DFT results

r²SCAN gives the (010) facet of CdHgTe$_5$Zn$_3$ (Cm, monoclinic) (6.6-Å-thick slab) a surface energy of 0.3 J/m2. GGA-PBEsol gives the (11-20) surface of Mg3Pd (P63/mmc) (4.6 Å film) a surface energy of 0.8 J/m2. PET-OMat-S (machine-learned potential) predicts that the (001) facet of Au$_6$CrPd$_5$ (Immm, orthorhombic) (6.0-Å-thick slab) (remark: not the ground state) has a surface energy of 1.2 J/m2. HSE12 predicts that the (110) facet of Al$_5$Ni$_3$PtRu (P4mm, tetragonal) (4.2-Å-thick slab) (remark: doubtful: it includes the strain energy of another functional's geometry) has a surface energy of 1.9 J/m2. PET-OMat-S (machine-learned potential) gives the (110) facet of MoNi$_2$Ti$_3$ (P4/mmm, tetragonal) (8.7-Å-thick slab) a surface energy of 1.9 J/m2. MS1 predicts that the (11-20) surface of BaSr2Cu (R-3m) (10.9 Å film) (remark: doubtful: it includes the strain energy of another functional's geometry) has a surface energy of 0.4 J/m2. r²SCAN predicts that the (11$\bar{2}$0) facet of As$_2$Ga$_5$N$_2$Sb (R3m, rhombohedral) (5.6-Å-thick slab) has a surface energy of 0.4 J/m2. HSE predicts that the (10$\bar{1}$0) facet of aluminum (Al) (R$\bar{3}$m, rhombohedral) (10.7-Å-thick slab) (remark: doubtful: it includes the strain energy of another functional's geometry) has a surface energy of 1.0 J/m2. In experiments on Al (Fm-3m), the mean surface energy is 0.98 J/m² (crystal-vapor).